First-principles data

## amorphous InZnO_x (In/Zn = 1/3), Zn atom (bonded to 4 O; 3.25 Å from the defect) at an O vacancy holding two H (charge 0; as two H on metals; the missing O was bonded to 1 In and 3 Zn; nearest metals In at 2.0 Å, Zn at 2.1 Å, Zn at 2.1 Å, Zn at 2.3 Å and In at 3.3 Å)
r²SCAN results
remark: not checked against measurements; a learned potential made the glass; with the core hole its sign may differ
Zn 1s XPS binding energy shift (initial-state approximation) referenced to the mean of all Zn sites in the defect-free film: -0.10 eV
initial-state chemical shift of the Zn 1s XPS binding energy from the same atom's defect-free value: 0.13 eV

## gaseous LaCl2(OEt)⁻, doublet, anion of: dichloro(ethoxo)lanthanum
ωB97X-D3(BJ) results
La partial atomic charge (Hirshfeld): 0.26 e
charge on each chlorine atom by Hirshfeld partitioning: -0.43 e
Hirshfeld charge of the OEt ligand: -0.40 e
unpaired spin population on lanthanum from Hirshfeld analysis: 0.95
unpaired spin population on each chlorine from Hirshfeld analysis: 0.01
OEt Hirshfeld spin population: 0.02

## wurtzite zinc oxide, silver-lithium pair (Ag_Zn–Li_Zn), charge 0, spin 1, about Cs symmetry, nucleus: Zn with 4 O at 1.95 to 2.01 Å, 3.26 Å from the atom with the most spin
PBEsol on HSE06 geometries results
CQ(⁶⁷Zn): 10.2 MHz
net spin within the atom's Voronoi cell: 0.012 electrons

## the reaction Ru(EtCp)(dmpd)* → Ru(EtCp)* + dmpd* on Ru(10-15) precovered with 1.2 dmpd per nm², 1.69 nm² cell, dmpd: 2,4-dimethylpentadienyl
optB88-vdW//rev-vdW-DF2 results
remark: the same calculation in rev-vdW-DF2 missed its lab check on clean surfaces' barriers; the clean surface was searched harder than the layer
change in transition-state energy from the clean surface, with both energies relative to the gas: 2.05 eV